Computed values

Li2GeS3 in Cc was studied in r2SCAN+rVV10 (remark: doubtful), where its harmonic mean of the directional hole effective masses equals 0.834 m₀. Within rSCAN, Ti2Si3C5 in R3m (biaxially strained by +1.2% in the (0001) plane) (remark: doubtful) is found to have a harmonic mean of the directional hole effective masses of 2.154 m₀. Within DFT (PBE), Pb2SO5 in C2/m (-3% uniaxial strain parallel to [010]) (remark: doubtful) is found to have a harmonic mean of the directional hole effective masses of 2.160 m₀. Within WC, antifluorite Be2C (-0.75% uniaxial strain parallel to [111]) is found to have a harmonic mean of the directional hole effective masses of 0.314 m₀. HfZrTi2O8 in Cmm2 (-1% uniaxial strain parallel to [100]) was studied in AM05, where its harmonic mean of the directional hole effective masses equals 2.059 m₀. cubic perovskite PbSnO3 in Pm-3m was studied in DFT (PBEsol) (remark: doubtful), where its harmonic mean of the directional hole effective masses equals 1.414 m₀. InGaS2 in Pm was studied in PBE+D3, where its harmonic mean of the directional hole effective masses equals 0.311 m₀. Within GFN1-xTB (tight binding), Mo4S4Se3Te in P3m1 (remark: doubtful: it relaxed to a cell whose proportions differ from the given one's by over 8%) is found to have a harmonic mean of the directional hole effective masses of 0.979 m₀, an isotropic shear modulus μ (Hill approximation) of 27.65 GPa, a Young's modulus (Voigt–Reuss–Hill average) of 70.52 GPa, an elastic stiffness c11 of 141.5 GPa and an elastic stiffness c12 of 25.94 GPa.